First-principles data

We ran r²SCAN+rVV10 on the etch step *TiCl2 + *O + HF(g) + H2O(g) → *TiCl2-F + *O-H + H2O(g) (HF splitting its H-F bond over TiCl2 and O, with H2O as the proton's relay) on chlorinated rutile TiO2(110), with 2.6 terminal Cl and 2.6 bridging Cl per nm² (at a site where one Ti atom starts bonded to O at 1.83, O at 1.84, O at 1.96, O at 2.01, Cl at 2.47, Cl at 2.50 Å, 1.15 nm² cell) (remark: includes the strain of a crowded layer; sensitive to the slab's thickness; the saddle covers only a later part of the step) and found that its Ti-F distance at the transition state (a bond that the reaction forms) is 2.04 Å, its O-H distance at the transition state (a bond that the reaction forms, shorter of two) is 0.98 Å, its O-H distance at the transition state (a bond that the reaction forms, longer of two) is 1.43 Å, its F-H distance at the transition state (a bond that the reaction breaks) is 1.98 Å, its O-H distance at the transition state (a bond that the reaction breaks) is 1.10 Å and its lower bound on the transition state's imaginary frequency is 154 cm-1.

We ran r²SCAN on tantalum metal (space group Im-3m, #229) (under a constant hydrostatic pressure of 8 GPa, in tension along [111], other stresses relaxed, stress and strain counted from the hydrostatic state) (remark: past the first instability in r2SCAN) and found that its distance between the Ta-Ta neighbours that the load stretches most (at 22.5% tensile strain) is 3.461 Å, its distance between the Ta-Ta neighbours that the load stretches most (at 25% tensile strain) is 3.532 Å, its distance between the Ta-Ta neighbours that the load stretches most (at 27.5% tensile strain) is 3.602 Å, its distance between the Ta-Ta neighbours that the load stretches most (at 30% tensile strain) is 3.673 Å, its distance between the Ta-Ta neighbours that the load stretches most (at 32.5% tensile strain) is 3.743 Å and its distance between the Ta-Ta neighbours that the load stretches most (at 35% tensile strain) is 3.814 Å.

When Ti in an interstitial position (Ti_i) in monoclinic hafnia (net spin 0 μB at charge +4 and 1 μB at charge +3) is calculated with HISS (remark: the host also self-traps holes; such values missed their lab check), the vertical emission energy if radiative (hole capture at charge +3) is 0.88 eV and the vertical photoionization energy (hole release from charge +4) is 3.87 eV.

We ran r²SCAN+rVV10 on SiPh(OMe)3 adsorbed on bare Co(0001) (coverage 0.68 per nm², intact) and found that its shortest bond from adsorbate C to surface Co is 2.01 Å, its shortest bond from adsorbate O to surface Co is 2.22 Å, its largest change in C-C bond length on adsorption is 0.049 Å, its largest change in Si-C bond length on adsorption is -0.033 Å and its largest change in C-O bond length on adsorption is 0.018 Å.